With SCAN, we obtain for CoIrSi2 [Pmn21, #31] (remark: doubtful: it includes the strain energy of another functional's geometry) an energy of formation of -0.59 eV per atom.

With rev-vdW-DF2, we obtain for CrS4V [P-6m2, #187] ((0001) plane strained biaxially by +0.75%) a density of states within about 0.2 eV of the Fermi level of 0.410 states/eV per atom, a spin polarisation near the Fermi level of -22.14 % and a largest spin moment on one atom of 0.527 μB.

With GFN1-xTB (tight binding), we obtain for ordered AlP0.5As0.5 [P3m1, #156] ((0001) plane strained biaxially by +3.6%) an energy relative to the unstrained cell of 23.56 meV/atom and a mean in-plane stress, positive in tension of 4.549 GPa.

With DFT-PBE, we obtain for CaO6SrTi2 [Pmm2, #25] ([100] axis strained uniaxially by +2.25%) a lattice constant a of 3.969 Å, a lattice constant b of 7.739 Å, a lattice constant c of 4.010 Å, a density of 4.306 g/cm³, a mean distance to the nearest neighbour of 2.026 Å and a shortest distance from Ca to its first shell of neighbours of 2.443 Å.